Task: estimate the HSE06 result for TbSmO2Te [I4mm, #107] (remark: 4f levels left out).
Answer: calculated bandgap energy 1.93 eV

Task: estimate the r²SCAN result for Ga2Ag9Sr3 [Immm, #71].
Answer: volume-normalised absorption cross-section of a small spherical particle in water over 400–700 nm 26 μm²/μm³ and volume-normalised absorption cross-section of a small spherical particle in water over 700–1350 nm 4.1 μm²/μm³

Task: estimate the r²SCAN+U result for NpCs3O2Cl4 [C2/c, #15].
Answer: abs(m_spin) on Np (SOC) 1.46 μB and total spin magnetization with SOC 1.90 μB per formula unit

Task: estimate the r²SCAN result for Ga2Ni3V [P4/mmm, #123].
Answer: mean V Bader volume 10.4 Å^3, mean Ni Bader volume 12.7 Å^3 and mean Ga Bader volume 11.8 Å^3